Calculations on the reaction Br(surface) + HF(g) → F(surface) + HBr(g) on Si(100)-(2×1), with one Br on each dimer atom, after replacing 6.8 Br per nm² by F (1.18 nm² cell) with HSE06//r²SCAN+rVV10 (remark: r2SCAN+rVV10 missed its lab check on metals) yield a cumulative average reaction energy up to this coverage, starting from zero of -0.16 eV and a coverage-averaged reaction energy, 5.1 nm⁻² → this coverage of -0.12 eV.
With rev-vdW-DF2//r²SCAN+rVV10, we obtain for the reaction NH2(surface) + HCl(g) → Cl(surface) + NH3(g) on GaN(0001) with every outermost Ga singly capped (NH2:NH3 = 3:1), following NH2 → Cl ligand exchange at 8.6 nm⁻² (surface area of 1.05 nm² per cell) (remark: not checked against measurements; the polar slab has an unscreened field) a cumulative average reaction energy up to this coverage, starting from zero of -0.79 eV and a coverage-averaged reaction energy, 5.7 nm⁻² → this coverage of -0.47 eV.
With rev-vdW-DF2//r²SCAN+rVV10, we obtain for the reaction H(g) → H(surface) on H-saturated 4H-SiC(000-1) (one H on each topmost C) after 4.1 H/nm² of adsorption (surface area of 0.98 nm² per cell) (remark: r2SCAN+rVV10 missed its lab check on metals; a rebuilt layer, which a real surface needn't reach; on the hexagonally stacked one of this polytype's two terraces) a cumulative average reaction energy up to this coverage, starting from zero of -2.07 eV.
With HSE06//r²SCAN+rVV10, we obtain for the reaction F(g) → F(surface) on F adsorbed on clean GaAs(110), coverage 3.0 nm⁻² (surface area of 1.35 nm² per cell) (remark: r2SCAN+rVV10 missed its lab check on metals; a rebuilt layer, which a real surface needn't reach) a cumulative average reaction energy up to this coverage, starting from zero of -4.26 eV.
With rev-vdW-DF2//r²SCAN+rVV10, we obtain for the reaction Br(g) → Br(surface) on bare Mo(100) following bromine adsorption, 1.3 × 10¹⁴ cm⁻² Br added (surface area of 0.79 nm² per cell) (remark: r2SCAN+rVV10 missed its lab check; a rebuilt layer, which a real surface needn't reach; r2SCAN+rVV10's magnetism here may be an artefact) a cumulative average reaction energy up to this coverage, starting from zero of -4.21 eV.
Calculations on the reaction OH(surface) + HCl(g) → Cl(surface) + H2O(g) on Al2O3 (amorphous, OH-terminated, rearranged) with Cl substituted for OH at an areal density of 5.4 nm⁻² (surface area of 1.11 nm² per cell) with rev-vdW-DF2//r²SCAN+rVV10 (remark: not checked against measurements; a rebuilt layer, which a real surface needn't reach; one patch of a glass that a learned potential made) yield a coverage-averaged reaction energy, 3.6 nm⁻² → this coverage of 0.34 eV.
Calculations on the reaction 1/2 S2(g) → S(surface) on surface formed by adsorbing 10.6 S per nm² on clean NiSi(010) (Miller indices in the Pnma cell whose shortest axis is b) (surface area of 1.13 nm² per cell) with RPBE//r²SCAN+rVV10 (remark: not checked against measurements; a rebuilt layer, which a real surface needn't reach; the starting surface has a lower form) yield a cumulative average reaction energy up to this coverage, starting from zero of -1.44 eV and a coverage-averaged reaction energy, 7.1 nm⁻² → this coverage of -0.61 eV.
With HSE06//r²SCAN+rVV10, we obtain for the reaction O(surface) + 2 HCl(g) → 2 Cl(surface) + H2O(g) on rearranged, initially bare monoclinic ZrO2(001) surface in which 0.9 O atoms per nm² have each been replaced by 2 Cl (surface area of 1.07 nm² per cell) (remark: not checked against measurements) a cumulative average reaction energy up to this coverage, starting from zero of -2.56 eV.
With rev-vdW-DF2//r²SCAN+rVV10, we obtain for the reaction NH3(g) → N(surface) + 3/2 H2(g) on bare Rh(100) following nitrogen adsorption, 7.0 × 10¹⁴ cm⁻² N added (surface area of 1.15 nm² per cell) (remark: r2SCAN+rVV10 missed its lab check; r2SCAN+rVV10's magnetism here may be an artefact) a cumulative average reaction energy up to this coverage, starting from zero of 0.30 eV.
With HSE06//r²SCAN+rVV10, we obtain for the reaction O(surface) + H2S(g) → S(surface) + H2O(g) on 9.3 S-for-O substitutions per nm² on initially bare bixbyite Y2O3(111) (surface area of 1.94 nm² per cell) (remark: not checked against measurements; a rebuilt layer, which a real surface needn't reach) a cumulative average reaction energy up to this coverage, starting from zero of 0.13 eV and a coverage-averaged reaction energy, 6.2 nm⁻² → this coverage of 0.35 eV.
Calculations on the reaction H(surface) + 1/2 Cl2(g) → Cl(surface) + 1/2 H2(g) on H-terminated Ge(100)-(2×1), one H per dimer atom, after substituting Cl for 4.7 H per nm² (surface area of 1.28 nm² per cell) with rev-vdW-DF2//r²SCAN+rVV10 (remark: r2SCAN+rVV10 missed its lab check on metals) yield a cumulative average reaction energy up to this coverage, starting from zero of -1.53 eV.
With rev-vdW-DF2//r²SCAN+rVV10, we obtain for the reaction HI(g) → I(surface) + 1/2 H2(g) on I adsorbed on clean TiN(100), coverage 5.6 nm⁻² (surface area of 0.71 nm² per cell) (remark: not checked against measurements) a cumulative average reaction energy up to this coverage, starting from zero of -1.57 eV.
Calculations on the reaction H2O(g) → O(surface) + H2(g) on O adsorbed on clean ZrN(100), coverage 7.2 nm⁻² (surface area of 0.84 nm² per cell) with RPBE//r²SCAN+rVV10 (remark: not checked against measurements; a rebuilt layer, which a real surface needn't reach; the slab may be too thin) yield a cumulative average reaction energy up to this coverage, starting from zero of -1.35 eV.
With r²SCAN+rVV10, we obtain for the reaction 1/2 N2(g) → N(surface) on bare Nb(110) following nitrogen adsorption, 3.3 × 10¹⁴ cm⁻² N added (surface area of 0.92 nm² per cell) (remark: this method missed its lab check) a cumulative average reaction energy up to this coverage, starting from zero of -3.12 eV and a coverage-averaged reaction energy, 1.1 nm⁻² → this coverage of -3.08 eV.
With RPBE//r²SCAN+rVV10, we obtain for the reaction O(surface) + 2 HCl(g) → 2 Cl(surface) + H2O(g) on initially bare α-quartz SiO2(0001), closed by siloxane bridges, after replacing 7.0 O per nm² by 2 Cl each (1.44 nm² cell) (remark: not checked against measurements; a rebuilt layer, which a real surface needn't reach) a cumulative average reaction energy up to this coverage, starting from zero of 0.23 eV and a coverage-averaged reaction energy, 4.9 nm⁻² → this coverage of 1.04 eV.
With RPBE//r²SCAN+rVV10, we obtain for the reaction HI(g) → I(surface) + 1/2 H2(g) on C54-TiSi2(001), restructured from the clean surface, after adsorbing 3.8 I per nm² (surface area of 1.57 nm² per cell) (remark: not checked against measurements; a rebuilt layer, which a real surface needn't reach; r2SCAN+rVV10's magnetism here may be an artefact) a cumulative average reaction energy up to this coverage, starting from zero of -1.43 eV.